First-principles data

AuAlS2 [P2/c], +2.25% uniaxial strain along [001], other dimensions held by DFT-HSE06 => computed minimum vertical band gap 2.404 eV, strain energy 3.886 meV per atom, uniaxial stress (tension positive) 2.866 GPa
In2BiSbS6 [Pmn21], +1.5% biaxial strain in the (100) plane by evGW@r²SCAN => computed energy band gap 2.67 eV
Mg2TiO4 [Imma] by DFT-HSE06 => mean atomic volume 10.7 A^3/atom
CaZnGe [F-43m], on the lattice of CaZnSn by DFT-HSE06 => density of electronic states g(E) within roughly 0.2 eV on either side of the Fermi level 0.057 states/eV per atom
LuScIn [P4/nmm], on the lattice of LaScIn by DFT-r2SCAN => density of electronic states g(E) within roughly 0.2 eV on either side of the Fermi level 1.323 states/eV per atom, intraband plasma frequency ωp (isotropic average) 2.484 eV, free-carrier plasma energy in the ab plane 2.631 eV, unscreened plasma frequency along c 2.161 eV, direction-averaged ρλ 18.66 10⁻¹⁶ Ω m², product of resistivity and electron mean free path in the ab plane 17.48 10⁻¹⁶ Ω m²
LiNaNb2O6 [Pmm2] by MACE-MPA-0 (machine-learned potential) => B0 73 GPa
Zr6CO5 [P4/mmm] by DFT-r2SCAN => mean atomic volume 13.0 A^3/atom
AgCu2Sn4 [R-3m] by DFT-HSE06 => mean atomic volume 21.6 A^3/atom
Nb6IrSn [Pm-3] by HSEsol => density of electronic states g(E) within roughly 0.2 eV on either side of the Fermi level 0.768 states/eV per atom
ScInGaN3 [P3m1], +1.5% uniaxial strain along [0001] by DFT-r2SCAN => mean atomic volume 11.3 A^3/atom
Zr3BC3 [P4/mmm] by DFT-PBEsol => room-temperature resistivity 28.6 μΩ·cm
AlInAsBi [Pmm2] by PET-MAD-S 1.6 (machine-learned potential) => lowest zone-centre optic mode frequency (negative when imaginary) 50.53 cm^-1
ordered Sn0.6Ge0.4 [Imm2] by DFT-PBEsol => B0 49 GPa
Mg2SiO4 [I-42d], at 6 GPa by r²SCAN+D3(BJ)-ATM => lowest zone-centre optic mode frequency (negative when imaginary) 169.2 cm^-1, average high-frequency dielectric constant 2.692, n_avg (long-wavelength limit, mean over directions) 1.641, birefringence n∥ − n⊥ relative to the optic axis -0.021; vs experiment: Mg2SiO4 (forsterite) at ambient pressure: refractive index = 1.67 (at 589 nm, single value for birefringent crystal); Mg2SiO4 (forsterite, Pnma) at ambient pressure: size of the birefringence = 0.035 (at 589 nm)
Hf2TaW2N5 [P3m1], on the lattice of Ti2TaW2N5 by HSEsol+SOC => computed energy band gap 0.00 eV
Sc2CuAgSn2S6 [Cm], +2% uniaxial strain along [100], other dimensions held by CAM-B3LYP => computed energy band gap 4.06 eV